## the reaction N2H4* → 2 NH2* on Ru(0001) precovered with 1.3 dmpd per nm², 1.59 nm² cell, dmpd: 2,4-dimethylpentadienyl
RPBE//rev-vdW-DF2 results
remark: the clean surface's cell may differ in width
transition-state energy relative to that on the clean surface, both referenced to the gas phase: 0.32 eV